SiO2 (amorphous, surface OH: 4.1 nm⁻²), band of the O-H stretch of hydrogen-bonded OH bonded to Si (mixed with the C-H stretch of CH3 bonded to N; the 3rd highest in wavenumber of 3 such; one mode per cell) at the reacting site before the step O-H* + O-SiMe2(NMe2)* → (O)2SiMe2* + HNMe2 (earlier: SiMe2(NMe2)2 binds at O-H and loses NMe2 as HNMe2), 1.5 nm² surface cell
functional: rev-vdW-DF2
remark: one small patch, and a learned potential made the glass
mean internuclear distance r of the bonds taking part in the stretch: 1.015 angstrom

InGaZnO4 with an amorphous structure, O atom (bonded to 1 In, 1 Ga and 1 Zn; 3.60 Å from the defect) at an O vacancy holding one H (charge -1; as H on metal; the missing O was bonded to 1 In, 2 Ga and 1 Zn; nearest metals Zn at 1.8 Å, Ga at 2.2 Å, Ga at 2.4 Å, In at 2.5 Å and Ga at 2.9 Å)
functional: HSE06 on r2SCAN geometries
remark: such values missed their lab check; a learned potential made the glass; it may ionize in a larger cell; metals trap two of the electrons, and in HSE06 such forms are almost never as stable as charge +1; includes a lasting rearrangement of the glass
NQCC C_Q for ¹⁷O: 6.02 MHz